Calculations on Y2SCl2 (space group R-3m) with linear response in PBEsol yield a dimensionless e-ph coupling constant of 0.54.
With linear response in r2SCAN, we obtain for ZrAs₂ (space group Pnma) a dimensionless e-ph coupling constant of 0.15.
With linear response in r2SCAN, we obtain for ScRuB₂ (space group Pnma) a dimensionless e-ph coupling constant of 0.76.
With linear response in r2SCAN, we obtain for ZrZnAl₂ (space group P4/mmm) a dimensionless e-ph coupling constant of 0.18.
With linear response in r2SCAN, we obtain for LaZnGa₃ (space group I4mm) (spin-orbit: if heavy) a dimensionless e-ph coupling constant of 0.33.
With linear response in r2SCAN, we obtain for TiAl3-type NbGa₃ a dimensionless e-ph coupling constant of 0.12.
Calculations on Sc₅ZrN₄ (space group C2/m) with linear response in r2SCAN yield a dimensionless e-ph coupling constant of 0.24.
With linear response in r2SCAN, we obtain for Sr₂ZnAl₃ (space group Cm) a dimensionless e-ph coupling constant of 0.32.
With linear response in PBEsol, we obtain for Ti₂CH (space group R-3m) a dimensionless e-ph coupling constant of 0.51.
With linear response in r2SCAN, we obtain for Cu7Ag (space group Fm-3m) a dimensionless e-ph coupling constant of 0.14.
Calculations on Th2SeI2 (space group R-3m) with linear response in PBEsol yield a dimensionless e-ph coupling constant of 0.36.
Calculations on ScHf₂N₃ (space group P-3m1) with linear response in r2SCAN yield a dimensionless e-ph coupling constant of 0.58.